DFT results

## BaCo2(PO4)2 (R-3), (01-15) surface, ending in O over O
r2SCAN+U results
m_loc of the uppermost Co sites: 2.50 μ_B

## TiNiGe(210) surface (Pnma), Ge-terminated, with Ti beneath
r2SCAN meta-GGA results
half the trace of the surface stress tensor (tensile positive): 1.9 N/m

## c-In2O3, Hf–Mo complex (Hf_In–Mo_In)
r2SCAN meta-GGA results
remark: Hf_In–Mo_In(+4) may not be converged
(3+/4+) defect level above the top of the valence band: 0.77 eV

## Sc2CuAl(100) surface (P4/mmm), terminated by 2 Sc, with CuAl beneath and, on the other side, CuAl-terminated, with 2 Sc beneath
r2SCAN meta-GGA results
mean E_surf: 1.72 J/m2
average isotropic surface stress (positive = tensile): 1.0 N/m

## HfZrO4 (Pc), La–Ta complex (La_Hf–Ta_Hf), ordered arrangement of the alloy atoms
PBE0 results
remark: the host may rearrange around La_Hf–Ta_Hf(+2)
(+/2+) defect level above the top of the valence band: 0.80 eV

## Sr2PdIrO6(100) surface (C2/m), Sr-terminated, with O beneath, from the bulk band edges
r2SCAN meta-GGA results
conduction band minimum below the vacuum level: 2.21 eV

## AgPO3 (P21/c), Sr dopant on an Ag site (Sr_Ag), in the growth limit that most favours this defect
r2SCAN with HSE06 band edges results
E_form (E_F at midgap): 1.78 eV

## monoclinic ZrO2 (P21/c), C–Ca complex (C_O–Ca_Zr)
PBE0 results
remark: the host may rearrange around C_O–Ca_Zr(+1)
(−/+) defect level above the top of the valence band: 3.83 eV

## WNiP2(10-14) surface (P63/mmc), P-terminated, with P and W2Ni2 beneath
r2SCAN meta-GGA results
shift of the outer P atoms toward the vacuum, relative to the slab midplane: 0.02 Å

## Mg3N2 (Ia-3), Sc on Mg's site, in the growth that favours it most
r2SCAN with HSE06 band edges results
E_form at the VBM (q = +1): -1.49 eV
E_form at the VBM (q = 0): 1.23 eV

## BeB12C2(10-14) surface (R-3m), Be-terminated, with 3 B beneath, from the bulk band edges
HSE06 hybrid DFT results
IP: 5.66 eV

## Ba4TiSb4 (P42/nmc), interstitial Ba, in the growth that favours it most
r2SCAN+rVV10 with HSE06 band edges results
remark: further charges may be stable
E_form at the VBM (q = +2): 1.84 eV
E_form at the VBM (q = +1): 2.31 eV

## Yb2MgSi2(100) surface (P4/mbm), terminated by a half-occupied layer of Mg, with Si beneath
r2SCAN meta-GGA results
shift of the outer Mg atoms toward the vacuum, relative to the slab midplane: -0.16 Å

## Tl3Cu3Ta2S8 (C2), Ta vacancy defect (Vac_Ta), in the growth limit that most favours this defect
r2SCAN+rVV10 with HSE06 band edges results
remark: further charges may be stable
E_form at the VBM (q = +3): 0.94 eV
E_form at the VBM (q = +1): 0.73 eV
E_form at the VBM (q = 0): 1.33 eV
E_form at the VBM (q = -1): 2.43 eV
E_form at the VBM (q = -2): 4.01 eV
E_form at the VBM (q = -3): 5.43 eV

## InGa3As4 (P-43m), Ga vacancy defect (Vac_Ga)
r2SCAN+rVV10 with HSE06 band edges results
0–0 transition energy for electron capture starting from charge state -1: 0.52 eV
relaxation energy for electron capture in charge state -1: 0.16 eV
mean phonon energy of the q → q − 1 electron-capture transition with q = -1: 19 meV
lower-bound estimate of the Huang–Rhys parameter S for electron trapping in charge state -1: 8.3
classical barrier for nonradiative electron capture in the -1 charge state: 0.20 eV
PL peak position for radiative electron capture by the -1 charge state: 0.36 eV

## Ag2Ga2Te3S(110) surface (C2), Te-terminated, with Ga, Te and Ga beneath, from the bulk band edges
r2SCAN+rVV10 results
IP: 5.27 eV

## GaO (Imm2), (010) surface, ending in half a plane of O over Ga, from the bulk band edges
HSE06 hybrid DFT results
conduction band minimum below the vacuum level: 4.85 eV

## CsAgO (I4/mmm), Ag self-interstitial (Ag_i)
HSE06 hybrid DFT results
(0/+) defect level above the top of the valence band: 0.72 eV
(0/+) defect level below the bottom of the conduction band: 2.03 eV
(−/0) defect level above the top of the valence band: 2.08 eV
(−/0) defect level below the bottom of the conduction band: 0.67 eV

## KAuS5 (Ibam), S vacancy, site 16k at 0.21 0.18 0.11
r2SCAN with HSE06 band edges results
remark: further charges may be stable; From another starting structure this defect rearranged the whole cell, so a lower form exists, its energies are upper limits, and its levels may be wrong
number of unpaired spins in charge state +1: 1
number of unpaired spins in charge state 0: 0.00

## Sr2Bi2O5 (P21/m), O vacancy, site 4f at 0.17 0.51 0.41
r2SCAN with HSE06 band edges results
remark: further charges may be stable
number of unpaired spins in charge state +2: 0.00
number of unpaired spins in charge state +1: 1
number of unpaired spins in charge state 0: 0.00

## fibrous red P, Li in an interstitial position (Li_i), in the growth limit that most favours this defect
r2SCAN+rVV10 with HSE06 band edges results
E_form at the VBM (q = +1): -0.99 eV
E_form at the VBM (q = 0): 1.25 eV

## Sr3As4(010) surface (Fdd2), SrAs-terminated, with SrAs2 beneath, from the bulk band edges
r2SCAN+rVV10 results
IP: 3.62 eV

## C15 HfNi2(111) surface, terminated by a half-occupied layer of Hf, with Ni beneath and, on the other side, terminated by a half-occupied layer of Hf, with 3 Ni beneath
r2SCAN meta-GGA results
mean E_surf: 2.39 J/m2
average isotropic surface stress (positive = tensile): 3.0 N/m

## BiGe4Te5(001) surface (Immm), terminated by a half-occupied layer of BiTe, with Ge beneath
r2SCAN+rVV10 results
half the trace of the surface stress tensor (tensile positive): 0.2 N/m